DFT results

Formula	System	Functional	Remark	Result
gas-phase reaction Ru(TMM)(CO)2 + GeH4 → RuH(GeH3)(TMM)(CO)2	tmm: trimethylenemethane	r2SCAN-D4//ωB97X-D3(BJ)	the same calculation in ωB97M-V missed its lab check on transition metals' reaction enthalpies; a species has a lower, rearranged form; the bond is only partly broken in the product	H(products) − H(reactants) at 298 K -106.6 kJ/mol
AlN(0001) (0.75 ML NH2 and 0.25 ML NH3 filling the Al top sites) + 6.0 HCl adsorbed per nm²	1.00 nm² cell	r2SCAN+rVV10	the polar slab has an unscreened field	average Bader charge, before surface modification, on surface Al atoms that receive 1 added Cl 2.50 e; mean Bader charge of surface Al bonded to 1 added Cl, after modification 2.49 e; avg. Al-N back bond length, surface before modification, intact bonds, surface Al with 1 added Cl 1.882 Å; ⟨d(Al–N)⟩ of the intact back bonds after modification for surface Al bonded to 1 of the added Cl atoms 1.877 Å
clean Cu(111)	C atom (in CH3; bonded to 3 H, and to 3 Cu of the surface) of the adsorbed product of the step AlMe3 → AlMe2* + Me*, coverage 1.14 per nm²	RPBE ΔSCF on r2SCAN+rVV10 geometries	its lab check passed, but had no case like this; the product may have lower forms	BE(C 1s) relative to the Fermi edge with single-line experimental calibration 283.70 eV
gas-phase abstraction MoH2(EtCp)2 + CH3 → MoH2(cyclo[C(CHCH3)CHCHCHCH])(EtCp) + CH4	-	ωB97M-V//ωB97X-D3(BJ)	this method missed its lab check on transition metals' reaction enthalpies	H(products) − H(reactants) at 298 K -62.9 kJ/mol; ΔG_rxn (100 °C, 1 bar) -63.4 kJ/mol; ΔG_rxn (200 °C, 1 bar) -63.4 kJ/mol; ΔG_rxn (300 °C, 1 bar) -63.2 kJ/mol; ΔG_rxn (400 °C, 1 bar) -63.0 kJ/mol
amorphous Ta2O5 between TiN(001) electrodes with 5.2 more O per nm²	added O atom (bonded to 2 Ti at 1.81 to 1.82 Å with an angle of 102°; 1.8 Å into the amorphous Ta2O5 from the electrode's outer plane) at interstitial O (1.8 Å into the amorphous Ta2O5 from the electrode's outer plane) in a stack	LAK ΔSCF on r2SCAN geometries	atoms' shifts narrowly missed their lab check; one small model of the interface; includes a wider rearrangement of the stack; atoms move off their sites; the shift's zero is unsure by a few tenths of an eV	ΔEB(O 1s) relative to the mean EB 3 to 5.5 Å from the metal in amorphous Ta2O5 without the defect -0.98 eV
CoCl2(10-14) with one added CoCl2 unit	reaction Co* + 2 Cl* + CH3CN(g) → CoCl2(CH3CN)(g) at the added Co atom (originally bonded to 4 Cl), 1.49 nm² cell	r2SCAN+rVV10	not checked against measurements	overall reaction energy per atom removed 0.40 eV
the gas-phase protolysis NiCl2 + PH3 → Ni(PH2)Cl + HCl	-	transition-state theory with Eckart tunneling on PW6B95-D3(BJ)//ωB97X-D3(BJ)	the same calculation in ωB97M-V missed its lab check on rates	log10(k∞/cm³ molecule⁻¹ s⁻¹) at 100 °C -23.0; log10(k∞/cm³ molecule⁻¹ s⁻¹) at 200 °C -20.7; log10(k∞/cm³ molecule⁻¹ s⁻¹) at 300 °C -19.1; log10(k∞/cm³ molecule⁻¹ s⁻¹) at 400 °C -17.9
zinc selenide (ZnSe)	hydrogen interstitial (H_i), charge +1	PBEsol	its small supercell probably lowers the symmetry; rough, as an atom is too loosely held to be harmonic	on-site IFC of H (softest axis) 0.4 eV/Å²; on-site force constant of H along the intermediate principal axis 0.4 eV/Å²; on-site IFC of H (stiffest axis) 17.1 eV/Å²